Simulation summary

formula  space group  case  theory  remark  result  observed
BaO₄W-II  -  hydrogen interstitial  DD-RSH-CAM  -  transition level above valence band (+1/0) 4.61 eV; transition level below conduction band (+1/0) 1.93 eV; transition level above valence band (0/-1) 5.95 eV; transition level below conduction band (0/-1) 0.59 eV  -
Hg₂Se₃Zn  Cc  vacancy on the mercury sublattice, at (0, 0.08, 0), Wyckoff 4a  HSE06  further charges may be stable  transition level above valence band (+2/0) 0.20 eV; transition level below conduction band (+2/0) 0.37 eV; transition level above valence band (0/-2) 0.41 eV; transition level below conduction band (0/-2) 0.16 eV  -
GaLaO₄Sr  I4mm  nitrogen substituting for oxygen, Wyckoff position 4b at (0, 0.5, 0.15)  HSE06  further charges may be stable  transition level above valence band (0/-1) 1.93 eV; transition level below conduction band (0/-1) 2.85 eV  -
Cu₂HgSSe₃Sn  Cm  iron substituting for tin  r2SCAN with HSE06 band edges  further charges may be stable  transition level above valence band (0/-1) 0.06 eV; transition level below conduction band (0/-1) 0.35 eV  -
As₃Ga₂In  Cc  vacancy on the indium sublattice  r2SCAN+rVV10 with HSE06 band edges  -  transition level above valence band (+1/-3) 0.58 eV; transition level below conduction band (+1/-3) 0.43 eV  -
Ag₂BaS₂  P-3m1  hydrogen interstitial  DD-RSH-CAM  -  transition level above valence band (+1/-1) 1.84 eV; transition level below conduction band (+1/-1) 0.57 eV  -
BaNiO₂  Cmcm  fluorine substituting for oxygen  HSE06  -  transition level above valence band (+1/0) 1.28 eV; transition level below conduction band (+1/0) 1.40 eV; transition level above valence band (0/-1) 1.86 eV; transition level below conduction band (0/-1) 0.82 eV  -
In₂O₆Te  P321  chromium substituting for indium, Wyckoff 3f, x = 0.71, y = 0, z = 0.5  r2SCAN with HSE06 band edges  further charges may be stable  transition level above valence band (+2/+1) 0.97 eV; transition level below conduction band (+2/+1) 2.11 eV; transition level above valence band (+1/0) 1.74 eV; transition level below conduction band (+1/0) 1.34 eV  -
HfLiRbS₃  Cmcm  lithium-on-rubidium antisite  HSE06  -  transition level above valence band (+2/0) 0.07 eV; transition level below conduction band (+2/0) 2.44 eV  -
GeMg₂P₄Sn  I-4  lithium substituting for magnesium, 2c site (0, 0.5, 0.25)  r2SCAN with HSE06 band edges  -  transition level above valence band (0/-1) 0.10 eV; transition level below conduction band (0/-1) 2.17 eV  -
CuPt-ordered AlAs₂Ga  -  silicon substituting for gallium  r2SCAN with HSE06 band edges  -  transition level above valence band (+1/0) 1.70 eV; transition level below conduction band (+1/0) 0.01 eV  -
baddeleyite (O₂Zr)  -  carbon–fluorine defect pair (C_{O}–Fᵢ)  r²SCAN  C_O–F_i(0) can rearrange into a lower defect; the host may rearrange around C_O–F_i(0); C_O–F_i(-1) can rearrange into a lower defect; the host may rearrange around C_O–F_i(-1); C_O–F_i can rearrange into a lower defect  transition level above valence band (0/-1) 2.84 eV  -
Sc2TeO6  P42/mnm  interstitial Sc  HSE06  -  transition level above valence band (+3/+1) 2.34 eV; transition level below conduction band (+3/+1) 2.01 eV; transition level above valence band (+1/-1) 2.81 eV; transition level below conduction band (+1/-1) 1.54 eV  -
O₃PbTi  C2/c  vacancy on the oxygen sublattice, 8f site, fractional coordinates 0.1, 0.32, 0.42  HSE06  further charges may be stable  transition level above valence band (+2/0) 3.11 eV; transition level below conduction band (+2/0) 0.74 eV  -
chalcopyrite-type BeP₂Si  -  vacancy on the phosphorus sublattice  HSE06  -  transition level above valence band (+1/0) 1.10 eV; transition level below conduction band (+1/0) 0.77 eV; transition level above valence band (0/-1) 1.74 eV; transition level below conduction band (0/-1) 0.13 eV  -
w-AlN  -  lithium–lithium defect pair (Li_{Al}–Li_{Al})  HSE06  Li_Al–Li_Al can rearrange into a lower defect  transition level above valence band (-1/-2) 1.72 eV; transition level below conduction band (-1/-2) 3.88 eV; transition level above valence band (-2/-3) 2.20 eV; transition level below conduction band (-2/-3) 3.40 eV  -
scheelite CaO₄W  -  oxygen self-interstitial  HSE06  further charges may be stable  transition level above valence band (+1/0) 1.10 eV; transition level below conduction band (+1/0) 4.58 eV; transition level above valence band (0/-2) 3.08 eV; transition level below conduction band (0/-2) 2.60 eV  -
LaMgO₆SrTa  Pc  lithium substituting for strontium  HSE06  -  transition level above valence band (0/-1) 0.81 eV; transition level below conduction band (0/-1) 4.99 eV  -
HfSiO4  I41/amd  F on O's site next to a vacancy of Hf  r²SCAN  F_O–v_Hf(-5) has rearranged away from the named sites; the host may rearrange around F_O–v_Hf(-5); F_O–v_Hf(-5) may not be converged  transition level above valence band (-3/-5) 6.09 eV  -
AgBaFTe  P4/nmm  vanadium substituting for silver  r2SCAN+rVV10 with HSE06 band edges  -  transition level above valence band (+2/+1) 0.11 eV; transition level below conduction band (+2/+1) 2.41 eV; transition level above valence band (+1/0) 1.40 eV; transition level below conduction band (+1/0) 1.12 eV; transition level above valence band (0/-1) 2.05 eV; transition level below conduction band (0/-1) 0.47 eV  -
Nb₂O₁₅P₄  P2₁  oxygen self-interstitial  r2SCAN with HSE06 band edges  further charges may be stable  transition level above valence band (+3/+1) 1.06 eV; transition level below conduction band (+3/+1) 4.28 eV; transition level above valence band (+1/0) 2.24 eV; transition level below conduction band (+1/0) 3.10 eV; transition level above valence band (0/-2) 3.39 eV; transition level below conduction band (0/-2) 1.95 eV  -
wurtzite GaSb  P63mc  Te on Sb's site  r2SCAN+rVV10 with HSE06 band edges  -  transition level above valence band (+1/0) 0.73 eV; transition level below conduction band (+1/0) 0.01 eV  -
witherite (BaCO3)  Pnma  interstitial Cu  HSE06  -  transition level above valence band (+2/+1) 0.95 eV; transition level below conduction band (+2/+1) 5.32 eV; transition level above valence band (+1/-1) 4.69 eV; transition level below conduction band (+1/-1) 1.58 eV  -
β-Ga₂O₃  -  magnesium substituting for gallium  r²SCAN  -  transition level above valence band (0/-1) 0.24 eV  Ga2O3 (β, C2/m): defect level above the valence band 1.1 eV (single crystal, for Mg, acceptor (0/-), level assumed equal to activation energy, resistivity activation energy)